Computed values

Task: estimate the HSE06 hybrid DFT result for F on O's site next to Mg on Hf's site in HfZrO4 (Pc) (polar orthorhombic phase, Hf and Zr in alternate (001) planes, charge 0, spin 1/2, on the O site with 1 Hf and 2 Zr at a mean 2.11 Å, about C1 symmetry, nucleus: F with 2 Zr at 2.11 to 2.25 Å and 1 Mg at 2.28 Å, part of the defect, 3.03 Å from the atom with the most spin) (remark: this charge is never the stable one).
Answer: net unpaired spin inside the atomic Voronoi polyhedron 0.001 electrons and net p-electron spin within the atom's projector augmented-wave sphere 0.001 electrons

Task: estimate the r2SCAN on HSE06 geometries result for a defect pair of substitutional S and substitutional Au in diamond cubic silicon (Fd-3m) (charge 0, spin 1/2, about Cs symmetry, nucleus: Si with 4 Si at 2.32 to 2.36 Å, 3.83 Å from the atom with the most spin, mean of 2 alike).
Answer: net unpaired spin inside the atomic Voronoi polyhedron 0.019 electrons

Q: What does r2SCAN on HSE06 geometries give for Nb on Hf's site next to Sn on Hf's site in monoclinic HfO2 (P21/c) (charge 0, spin 1/2, about C1 symmetry, nucleus: O with 1 Nb at 1.98 Å, 1 Hf at 2.09 Å and 1 Sn at 2.12 Å, 1.98 Å from the atom with the most spin)?
A: The net unpaired spin inside the atomic Voronoi polyhedron is 0.015 electrons.

Q: What does PBEsol on HSE06 geometries give for a defect pair of a substitutional vanadium impurity at the Si site and a substitutional Ge impurity at the Si site in 4H-silicon carbide (P6$_{3}$mc) (4H polytype, charge 0, spin 1/2, on the hexagonal site of Si and the quasi-cubic site of Si, about Cs symmetry, nucleus: Si with 4 C at 1.86 to 1.89 Å, 3.09 Å from the atom with the most spin, mean of 2 alike)?
A: The net unpaired spin inside the atomic Voronoi polyhedron is 0.010 electrons.